Calculated properties

gas-phase dissociative ionization e⁻ + SnCl3(acac) → SnCl3⁺ + acac + 2 e⁻, acac: acetylacetonato
functional: B2GP-PLYP-D3(BJ)//ωB97X-D3(BJ)
remark: not checked against measurements
thermochemical threshold energy at 0 K: 11.90 eV

bare hexagonal La2O3(0001), reaction HfCl4 → HfCl3* + Cl* (dissociative adsorption), 1.20 nm² cell
functional: ωB97M-V//r2SCAN+rVV10
remark: not checked against measurements
adsorption energy before reaction (negative if bound): -2.98 eV
reaction energy (from the separated reactants to the product): -2.19 eV
reaction energy (from the separated reactants to the product, at the best site found): -3.04 eV

interstitial hydrogen in low-density amorphous InGaZnO4 (5.24 g/cm³), charge -1, as a hydroxyl whose O is bonded to Zn at 1.97 Å, In at 2.16 Å, In at 2.55 Å, with the next O 2.73 Å from H
functional: r2SCAN meta-GGA
remark: a learned potential made the glass; this method's wavenumbers just missed their lab check
harmonic O-H stretch wavenumber: 3707 cm-1
O-H bond length: 0.968 Å
Bader charge of H: 0.58 e

gas-phase reaction ReEt(CO)5 → ReEt(CO)4 + CO
functional: CCSD(T)//PBE0-D3(BJ)
remark: not checked against measurements
bond dissociation enthalpy at 298 K: 111.8 kJ/mol